- D03 Ta3W in Fm-3m, no. 225, neutral vacancy on the W sublattice (VW), tungsten chemical potential at its upper limit: DFT-r2SCAN formation energy 4.01 eV
- niobium trisulfide-I, neutral vacancy on the S sublattice (VS), 2i, frac. coords. 0.02 0.62 0.81, μ_S at the S-rich limit: r²SCAN+rVV10 formation energy 0.85 eV
- Ba2Sc2(B2O5)(BO3)2 in C2/c, no. 15, neutral vacancy on the O sublattice (VO), 4e site (0, 0.58, 0.25), under O-rich conditions: DFT-r2SCAN formation energy 5.86 eV
- Ag2ZnSiO4 in I-4, no. 82, neutral vacancy on the Ag sublattice (VAg), Ag-rich chemical potential, lattice site 2c, frac. coords. [0, 0.5, 0.25]: DFT-r2SCAN formation energy 0.99 eV
- TiNb2C2 in C2/c, no. 15, neutral vacancy on the Nb sublattice (VNb), 4e site (0, 0.43, 0.25), under Nb-rich conditions: DFT-r2SCAN formation energy 4.41 eV
- Ti3VN4 in Cmmm, no. 65, neutral vacancy on the Ti sublattice (v(Ti)), 2a site (0, 0, 0), Ti-rich conditions: DFT-r2SCAN formation energy 3.05 eV
- cobalt chromate in Cmcm, no. 63, neutral vacancy on the Co sublattice (VCo), cobalt chemical potential at its upper limit: r²SCAN+U formation energy 4.66 eV
- YNiGe3 in Cmmm, neutral Y vacancy, Y-rich: DFT-r2SCAN formation energy 3.85 eV